{"formula": "ZrTe4", "sg": "P4/mcc", "xc": "r2SCAN+rVV10", "mean phonon frequency (Zr) [cm-1]": 162, "mean phonon frequency (Te) [cm-1]": 104}
{"formula": "PtFe2MnN", "sg": "P4/mmm", "case": "XPS N 1s signal, reference: TiN, in space group 225", "xc": "DFT (r2SCAN)", "binding energy from the Fermi level [eV]": 397.42, "binding energy shift [eV]": 0.25, "initial state part of the shift [eV]": 0.33, "screening part of the shift [eV]": -0.09}
{"formula": "plutonium(IV) selenite", "sg": "P21/c", "xc": "DFT (r2SCAN)", "mean phonon frequency (Pu) [cm-1]": 118, "mean phonon frequency (Se) [cm-1]": 258, "mean phonon frequency (O) [cm-1]": 413}
{"formula": "cubic perovskite RbMgF3", "sg": "Pm-3m", "case": "electrons", "xc": "r2SCAN+SOC", "highest power factor over relaxation time (300 K) [×10¹⁰ W/(m K² s)]": 2.9, "highest power factor over relaxation time (600 K) [×10¹⁰ W/(m K² s)]": 8.1, "highest power factor over relaxation time (900 K) [×10¹⁰ W/(m K² s)]": 15}